Computed values

Crystal & Symmetry & Case & Functional & Remark & Result \\
\hline
CuAgLa2 & P4/mmm, No. 123 & (110) surface plane, 13.1 Å thick & r2SCAN & - & density of states N(E) averaged over approximately EF ± 0.2 eV 0.952 states/eV per atom \\
In2Ba3Ge2 & Immm, No. 71 & - & PBEsol & - & density of states N(E) averaged over approximately EF ± 0.2 eV 0.476 states/eV per atom \\
Ga2RhSr6 & P-62m, No. 189 & (10-10) surface plane, 22.9 Å thick & PBEsol & - & density of states N(E) averaged over approximately EF ± 0.2 eV 0.779 states/eV per atom \\
Zn2Pt3 & - & (0001)-cut slab, approximately 11 Å thick, {111} in cubic notation, with iridium replacing the outermost platinum & PBEsol & - & density of states N(E) averaged over approximately EF ± 0.2 eV 0.811 states/eV per atom \\
MgZrPtPd & F-43m & (110) surface, 6.9 Å film & r2SCAN+D3(BJ)+SOC & doubtful & density of states N(E) averaged over approximately EF ± 0.2 eV 0.664 states/eV per atom \\
Y4SnC2Bi & P-6m2, No. 187 & (11-20) surface plane, 9.0 Å thick & r2SCAN+D3(BJ)-ATM & - & density of states N(E) averaged over approximately EF ± 0.2 eV 0.294 states/eV per atom \\
GaCuU & P63/mmc, No. 194 & (10-10) surface plane, 11.9 Å thick & PBEsol & - & density of states N(E) averaged over approximately EF ± 0.2 eV 1.597 states/eV per atom; spin polarisation in the vicinity of the Fermi level 44.18 %; max. atomic spin moment ms 1.984 Bohr magnetons \\
MnRhSe4 & P2/m, No. 10 & 2D slab, 2-layer slab & rev-vdW-DF2 & doubtful: this method may have relaxed the cell to another structure than the given one & density of states N(E) averaged over approximately EF ± 0.2 eV 0.413 states/eV per atom; spin polarisation in the vicinity of the Fermi level 48.32 %; max. atomic spin moment ms 2.528 Bohr magnetons \\
BiAu2Sr2 & Cmmm, No. 65 & (110) surface plane, 9.0 Å thick & PBEsol & - & density of states N(E) averaged over approximately EF ± 0.2 eV 0.364 states/eV per atom \\
Sc2PdCu2 & - & (110) film, about 12 Å thick (on the ordered crystal's own axes), with Ni for the outermost Cu & HSE06 & - & density of states N(E) averaged over approximately EF ± 0.2 eV 0.391 states/eV per atom \\
Co3Si & Cmcm, No. 63 & (010) surface plane, 7.3 Å thick & r2SCAN & - & density of states N(E) averaged over approximately EF ± 0.2 eV 0.723 states/eV per atom; spin polarisation in the vicinity of the Fermi level -52.74 %; max. atomic spin moment ms 1.949 Bohr magnetons \\
InCuAu & I4mm, No. 107 & - & r2SCAN & - & density of states N(E) averaged over approximately EF ± 0.2 eV 0.273 states/eV per atom; ⟨vF⟩ 11.98 10⁵ m/s \\
Hf2TaGe6 & C222 & (001) surface, 20.7 Å film & HSE06 & - & density of states N(E) averaged over approximately EF ± 0.2 eV 0.304 states/eV per atom \\
Sc2YS3 & P-3m1, No. 164 & (10-10) surface plane, 9.6 Å thick & LDA & - & density of states N(E) averaged over approximately EF ± 0.2 eV 0.661 states/eV per atom \\
V2Ti2HfN5 & I4/mmm, No. 139 & (110) surface plane, 8.5 Å thick & r2SCAN+SOC & - & density of states N(E) averaged over approximately EF ± 0.2 eV 0.516 states/eV per atom \\
W2NbGe2Si4 & I4mm, No. 107 & (110) surface plane, 4.6 Å thick & PBEsol & - & density of states N(E) averaged over approximately EF ± 0.2 eV 0.589 states/eV per atom \\
iridium monoboride & Pnma, No. 62 & (100) surface plane, 11.5 Å thick & SCAN+rVV10 & - & density of states N(E) averaged over approximately EF ± 0.2 eV 0.119 states/eV per atom \\
L21 InAg2Y & - & (110) surface plane, 9.7 Å thick & HISS & - & density of states N(E) averaged over approximately EF ± 0.2 eV 0.422 states/eV per atom \\
W2N3 & P63/mmc & sheet, 2 layers & vdW-DF3-opt2 & - & density of states N(E) averaged over approximately EF ± 0.2 eV 0.404 states/eV per atom \\
TaHfSe2Te2 & C2/m, No. 12 & 2D slab, 1 monolayer & r2SCAN+D3(BJ) & doubtful & density of states N(E) averaged over approximately EF ± 0.2 eV 0.479 states/eV per atom \\
Ni5Pd & P-62m, No. 189 & (10-10) surface plane, 7.5 Å thick & r2SCAN & - & density of states N(E) averaged over approximately EF ± 0.2 eV 1.086 states/eV per atom; spin polarisation in the vicinity of the Fermi level -79.27 %; max. atomic spin moment ms 0.937 Bohr magnetons \\
MoSi2-type AlAu2 & - & (100) surface plane, 6.7 Å thick & HSE06 & - & density of states N(E) averaged over approximately EF ± 0.2 eV 0.302 states/eV per atom \\
IrZrSi & - & (100)-cut slab, ca. 13 Å thick, outermost silicon exchanged for tin & optB88-vdW & - & density of states N(E) averaged over approximately EF ± 0.2 eV 0.719 states/eV per atom \\
Al4CuRu4Nb & Amm2, No. 38 & (010) surface plane, 4.2 Å thick & PBEsol & - & density of states N(E) averaged over approximately EF ± 0.2 eV 0.770 states/eV per atom \\
Pd7YSi2 & I4/mmm, No. 139 & (100) surface plane, 8.0 Å thick & PBEsol & - & density of states N(E) averaged over approximately EF ± 0.2 eV 0.444 states/eV per atom \\
NaCl-type plutonium telluride & - & (110) surface plane, 4.3 Å thick & LDA & - & density of states N(E) averaged over approximately EF ± 0.2 eV 5.049 states/eV per atom; spin polarisation in the vicinity of the Fermi level 99.93 %; max. atomic spin moment ms 5.340 Bohr magnetons \\
Ru2WSi & - & (110)-cut slab, around 8 Å in thickness, indices relative to the ordered structure's axes, outermost Ru exchanged for Ni & rev-vdW-DF2 & doubtful & density of states N(E) averaged over approximately EF ± 0.2 eV 0.604 states/eV per atom \\
RhMnZr2 & P4/mmm, No. 123 & (110) surface plane, 9.0 Å thick & PBEsol & doubtful & density of states N(E) averaged over approximately EF ± 0.2 eV 0.821 states/eV per atom \\
Sc5CN4 & I4/m, No. 87 & (110) surface plane, 10.1 Å thick & rVV10 & - & density of states N(E) averaged over approximately EF ± 0.2 eV 0.309 states/eV per atom \\
Pd2Pt5Mg & I4/mmm, No. 139 & (100) surface plane, 3.9 Å thick & r2SCAN+SOC & doubtful & density of states N(E) averaged over approximately EF ± 0.2 eV 1.129 states/eV per atom \\
ZrCo2P2 & P-3m1 & - & HSE06 & - & density of states N(E) averaged over approximately EF ± 0.2 eV 0.562 states/eV per atom \\
Pd2RhV2 & I4/mmm, No. 139 & - & LDA & - & density of states N(E) averaged over approximately EF ± 0.2 eV 0.776 states/eV per atom \\